α-cristobalite SiO2(101) with 4.9 single silanols per nm², reaction O-VOCl2* + H2O → O-VOCl(OH)* + HCl (co-reactant's ligand exchange; following O-H* + VOCl3 → O-VOCl2* + HCl; the grafted V is bonded to one O of the surface), 1.63 nm² cell
functional: transition-state theory on RPBE//r2SCAN+rVV10
remark: r2SCAN+rVV10 missed its lab check on barriers; the products lie above the transition state
log10 of the rate constant of crossing the barrier in s⁻¹ (from the adsorbed state, 300 °C): 2.8
log10 of the rate constant of crossing the barrier in s⁻¹ (from the adsorbed state, 400 °C): 4.0

H/Si(001)-(2×1), H-covered everywhere but the reaction site, reaction GeH3* → GeH* + H2(g) (elimination from an adsorbed fragment; the group's H leaves with one of its own H atoms) at the two atoms of one dimer (Si-GeH3 and Si-H), lateral cell area of 2.36 nm²
functional: transition-state theory on HSE06-D3(BJ)//r2SCAN+rVV10
remark: not checked against measurements; a higher saddle may lie on the way; the surface rearranged as it relaxed
log10 of the rate constant of crossing the barrier in s⁻¹ (400 °C): 0.5
log10 of the rate constant of crossing the barrier in s⁻¹ (600 °C): 3.4
log10 of the rate constant of crossing the barrier in s⁻¹ (800 °C): 5.2
log10 of the rate constant of crossing the barrier in s⁻¹ (1000 °C): 6.5